Ag-Sn compound Ag5Sn, (010) slab, approximately 9 Å thick, {110} in cubic notation, with copper replacing the outermost silver; HISS; density of states N(E) averaged over approximately E_F ± 0.2 eV 0.174 states/eV per atom
BaIr4Si4 (barium iridium silicide) (I4/m), (001) face, 4.1 Å slab; hybrid DFT (HSE06) (remark: doubtful); density of states N(E) averaged over approximately E_F ± 0.2 eV 0.471 states/eV per atom
Ir-Cu compound Ir3Cu2 (R-3m), (10-11) face, 9.2 Å slab; DFT (r2SCAN); density of states N(E) averaged over approximately E_F ± 0.2 eV 1.090 states/eV per atom
Sc2RhGeSi (010) surface (C2/m), 8.0 Å slab; hybrid DFT (HSE06); density of states N(E) averaged over approximately E_F ± 0.2 eV 0.584 states/eV per atom
Ta-Ir-Ga compound TaIr2Ga (I4/mmm), (100) face, 6.0 Å slab; hybrid DFT (HSE06) (remark: doubtful); density of states N(E) averaged over approximately E_F ± 0.2 eV 0.607 states/eV per atom
Ca2Ni2Ge (calcium nickel germanide), (100) slab, approximately 9 Å thick, indexed in the ordered unit cell, with Li on the outermost Ca sites; vdW-DF-cx; density of states N(E) averaged over approximately E_F ± 0.2 eV 0.682 states/eV per atom
UCuGe (uranium copper germanide) (P-6m2), (11-20) face, 4.1 Å slab; DFT-PBEsol; density of states N(E) averaged over approximately E_F ± 0.2 eV 2.511 states/eV per atom; electron spin polarization in an energy window around E_F 60.47 %; highest spin moment of any atom 1.915 Bohr magnetons
V8N (vanadium nitride) (P42/mnm), (100) face, 4.3 Å slab; r²SCAN+rVV10; density of states N(E) averaged over approximately E_F ± 0.2 eV 1.497 states/eV per atom